Calculated properties

Crystal; Symmetry; Case; Method; Result
SnTe; Pnma; sheet, 1 layer; r2SCAN+rVV10; "mean distance to the nearest neighbour 2.895 Å; height between the outermost atoms 3.026 Å; lattice constant a 4.493 Å; lattice constant b 4.618 Å"
PbHfO3 (lead hafnate); C2/m; (110) surface, film 11.2 angstroms in thickness; HSE06; "mean distance to the nearest neighbour 2.078 Å; distance between the film's outermost nuclei 10.23 Å; shortest distance between two atoms 1.953 Å"
CuInS2 (copper indium sulfide); Pna21; (010) surface, film 11.6 angstroms in thickness; HSE06; "mean distance to the nearest neighbour 2.338 Å; distance between the film's outermost nuclei 10.27 Å; shortest distance between two atoms 2.237 Å"
FeCoPBr; Pmm2; sheet, 4 layers; rev-vdW-DF2; "mean distance to the nearest neighbour 2.208 Å; height between the outermost atoms 18.25 Å; mean spacing of the layers 5.194 Å"
Hg2ZnSTe2; I-4m2; (100) surface, film 4.3 angstroms in thickness; r2SCAN; "mean distance to the nearest neighbour 2.537 Å; distance between the film's outermost nuclei 3.295 Å; shortest distance between two atoms 2.461 Å"
Ta3Pt4; -; (110) film, about 7 Å thick, with Nb for the outermost Ta; PBEsol; "mean distance to the nearest neighbour 2.649 Å; height between the outermost atoms 4.692 Å; distance from a replaced site to the nearest atom of the rest of the film 2.606 Å"
Sc3RhCo2Ge3; Amm2; (010) surface, film 11.0 angstroms in thickness; r2SCAN; "mean distance to the nearest neighbour 2.522 Å; distance between the film's outermost nuclei 9.818 Å; shortest distance between two atoms 2.354 Å"
Fe2Al; P-3m1; (0001) surface, film 12.7 angstroms in thickness; PBEsol; "mean distance to the nearest neighbour 2.379 Å; distance between the film's outermost nuclei 11.35 Å; shortest distance between two atoms 2.248 Å"
HfAgZn; P-6m2; (11-20) surface, film 4.5 angstroms in thickness; PBEsol; "mean distance to the nearest neighbour 2.845 Å; distance between the film's outermost nuclei 3.228 Å; shortest distance between two atoms 2.827 Å"
Y3Ag2In; P4/mmm; (110) surface, film 5.1 angstroms in thickness; r2SCAN; "mean distance to the nearest neighbour 2.968 Å; distance between the film's outermost nuclei 3.026 Å; shortest distance between two atoms 2.913 Å"
MgScZr; I4mm; (100) surface, film 8.0 angstroms in thickness; r2SCAN; "mean distance to the nearest neighbour 3.083 Å; distance between the film's outermost nuclei 6.522 Å; shortest distance between two atoms 3.016 Å"
BeHgS2; Pmn21; (100) surface, 3.7 Å film; HSE06; "mean distance to the nearest neighbour 2.128 Å; distance between the film's outermost nuclei 2.323 Å; shortest distance between two atoms 2.009 Å"
IrCo6Ni5; Immm; (001) surface, film 5.2 angstroms in thickness; r2SCAN; "mean distance to the nearest neighbour 2.451 Å; distance between the film's outermost nuclei 3.479 Å; shortest distance between two atoms 2.426 Å"
CdHg2SeTe2; Imm2; (100) surface, film 4.5 angstroms in thickness; r2SCAN; "mean distance to the nearest neighbour 2.681 Å; distance between the film's outermost nuclei 3.006 Å; shortest distance between two atoms 2.577 Å"
PdPb2; I4/mcm; (100) surface, 6.9 Å film; r2SCAN; "mean distance to the nearest neighbour 2.772 Å; distance between the film's outermost nuclei 5.308 Å; shortest distance between two atoms 2.756 Å"
HfZr2SiC4; P3m1; (11-20) surface, 6.9 Å film; HSE06; "mean distance to the nearest neighbour 2.011 Å; distance between the film's outermost nuclei 5.385 Å; shortest distance between two atoms 1.801 Å"
CsNdS2; R-3m; (11-20) surface, film 4.2 angstroms in thickness; PBEsol; "mean distance to the nearest neighbour 2.839 Å; distance between the film's outermost nuclei 2.730 Å; shortest distance between two atoms 2.638 Å"
WCrB2; I41md; (110) surface, film 6.4 angstroms in thickness; r2SCAN; "mean distance to the nearest neighbour 1.958 Å; distance between the film's outermost nuclei 5.364 Å; shortest distance between two atoms 1.730 Å"
Ce3Rh2; R-3; (10-11) surface, film 13.4 angstroms in thickness; PBEsol; "mean distance to the nearest neighbour 2.684 Å; distance between the film's outermost nuclei 11.66 Å; shortest distance between two atoms 2.541 Å"
La2NiGa6; Fm-3m; (110) surface, film 6.2 angstroms in thickness; r2SCAN; "mean distance to the nearest neighbour 2.592 Å; distance between the film's outermost nuclei 5.687 Å; shortest distance between two atoms 2.316 Å"
Sc2Se3 (scandium(III) selenide); Fddd; (001) surface, film 11.4 angstroms in thickness; HSE06; "mean distance to the nearest neighbour 2.619 Å; distance between the film's outermost nuclei 9.668 Å; shortest distance between two atoms 2.555 Å"
Mn6Ga5Al; Cmmm; (010) surface, 11.4 Å film; r2SCAN; "mean distance to the nearest neighbour 2.655 Å; distance between the film's outermost nuclei 9.754 Å; shortest distance between two atoms 2.634 Å"
Ti3Ni2; P4/mmm; (101) surface, film 8.7 angstroms in thickness; r2SCAN; "mean distance to the nearest neighbour 2.504 Å; distance between the film's outermost nuclei 8.034 Å; shortest distance between two atoms 2.349 Å"
Cs2PdBi2; Cmcm; (010) surface, film 22.7 angstroms in thickness; HSE06; "mean distance to the nearest neighbour 3.133 Å; distance between the film's outermost nuclei 21.17 Å; shortest distance between two atoms 2.752 Å"
Y6PdBi2; P-62m; (10-10) surface, 14.5 Å film; r2SCAN; "mean distance to the nearest neighbour 3.054 Å; distance between the film's outermost nuclei 12.78 Å; shortest distance between two atoms 2.829 Å"
La2YCu3O6; C2/m; (110) surface, film 10.8 angstroms in thickness; PBEsol; "mean distance to the nearest neighbour 1.909 Å; distance between the film's outermost nuclei 9.774 Å; shortest distance between two atoms 1.780 Å"
BaAuSbSe3; P21/m; (010) surface, film 6.1 angstroms in thickness; r2SCAN; "mean distance to the nearest neighbour 2.630 Å; distance between the film's outermost nuclei 4.875 Å; shortest distance between two atoms 2.443 Å"
MgInSnBi; P4mm; (110) surface, 12.2 Å film; r2SCAN; "mean distance to the nearest neighbour 3.082 Å; distance between the film's outermost nuclei 9.740 Å; shortest distance between two atoms 2.952 Å"
BaSrO2; P-6m2; (11-20) surface, film 5.5 angstroms in thickness; r2SCAN; "mean distance to the nearest neighbour 2.406 Å; distance between the film's outermost nuclei 3.933 Å; shortest distance between two atoms 2.352 Å"
MgCdZn3Te5; Cm; (010) surface, film 8.8 angstroms in thickness; HSE06; "mean distance to the nearest neighbour 2.649 Å; distance between the film's outermost nuclei 7.296 Å; shortest distance between two atoms 2.599 Å"
ZrVSnSe6; Cm; 2D sheet, 2L; r2SCAN+D3(BJ); "mean distance to the nearest neighbour 2.591 Å; height between the outermost atoms 9.449 Å; mean spacing of the layers 6.114 Å"
TiV2N; P4/nmm; (100) surface, 4.5 Å film; r2SCAN; "mean distance to the nearest neighbour 2.059 Å; distance between the film's outermost nuclei 2.961 Å; shortest distance between two atoms 1.840 Å"